Simulation summary

Ta<sub>2</sub>N<sub>3</sub>Cl (space group Fmmm), (001) face
functional: r2SCAN meta-GGA
ionization energy: 6.8 eV

TlCuTiTe3 (space group P21/m), (100) surface
functional: r2SCAN meta-GGA
ionization energy: 3.8 eV

B1 gadolinium mononitride, (100) face
functional: r²SCAN+rVV10
ionization energy: 3.0 eV

SrBeSiO4 (space group P4122), (112) surface
functional: r2SCAN meta-GGA
ionization energy: 6.4 eV

In4GaN5 (space group P21), (10-3) surface
functional: r2SCAN meta-GGA
ionization energy: 5.3 eV